Simulation summary

Crystal & Case & Functional & Remark & Mo 3d5/2 XPS peak position on a Fermi-referenced binding-energy scale calibrated with one measured line [eV] & XPS chemical shift of Mo 3d5/2 from the substrate component [eV] \\
\hline
Mo(110) (clean surface) & surface Mo atom (bonded to H and 10 Mo; level with the adsorbate-free surface's top heavy atom; one of 6 alike) beside the adsorbed product of the step SiH2* → SiH* + H* (earlier: SiH4 dissociates at its bond to H, then the fragment gives H to the face), areal coverage of 0.89 per square nanometer & RPBE ΔSCF on r2SCAN+rVV10 geometries & its lab check passed, but had no case like this; the product may have lower forms & 227.71 & -0.19 \\